Calculations on an N vacancy near the interface of Al2O3 on Al0.25Ga0.75N(0001) (0.9 Å into the Al0.25Ga0.75N from interface 2, the N face, (000-1), of Al0.25Ga0.75N against Al2O3, at a site bonded to 1 Al + 3 Ga) with TASK (remark: one site in one model; the same calculation in HSE06 missed its lab check) yield an ε(+1/0) − E_VBM, Al0.25Ga0.75N of 3.26 eV. With HISS, we obtain for N on O's site near the interface of SiO2 on the polar faces of Al0.25Ga0.75N (5.5 Å into the amorphous SiO2 from interface 2, the N face, (000-1), of Al0.25Ga0.75N against SiO2, at a site bonded to 2 Si) (remark: one site in one model; the same calculation in HSE06 missed its lab check) an ε(+1/0) − E_VBM, Al0.25Ga0.75N of 2.81 eV.